Q: What does PBE give for the (11-20) Pb3SSeTe surface in P3m1 (6.5 Å film)?
A: The ionization energy is 4.47 eV.